Calculated properties

When CHC(CF₃)O adsorbed on the Ir (100) facet is calculated with r2SCAN+rVV10//rev-vdW-DF2 (remark: the same calculation in rev-vdW-DF2 missed its lab check), the formation energy relative to CH₄(g), H₂O(g), HF(g) and H₂(g) is 4.13 eV.
When atomic H on H-precovered Rh(211) (10.1 H/nm²) (simulation cell of 1.78 nm² in the surface plane) is calculated with RPBE//rev-vdW-DF2 (remark: the same calculation in rev-vdW-DF2 missed its lab check on clean surfaces), the energy of formation from H₂(g) is -0.25 eV.